P42/nmc HfO2(001) on C2/c SrSiO3(11-1) by r2SCAN+rVV10 with HSE06 band edges → valence band lineup (HfO2 measured from SrSiO3) 0.230 eV, conduction band lineup (HfO2 measured from SrSiO3) 0.0768 eV
P3m1 CuScS2(11-20) on F-43m LiAlSi(110) by r2SCAN+rVV10 with HSE06 band edges → valence band lineup (CuScS2 measured from LiAlSi) -1.02 eV, conduction band lineup (CuScS2 measured from LiAlSi) 0.369 eV
perovskite lanthanum rhodate (110) on tetragonal tin dioxide (101), fit 2 by r2SCAN+rVV10 with HSE06 band edges → valence band lineup (LaRhO3 measured from SnO2) 1.69 eV, conduction band lineup (LaRhO3 measured from SnO2) 0.983 eV
R-3m LaCuO2(01-12) on I-42d CuGaS2(101) by r2SCAN+rVV10 with HSE06 band edges → valence band lineup (LaCuO2 measured from CuGaS2) -1.37 eV, conduction band lineup (LaCuO2 measured from CuGaS2) 0.261 eV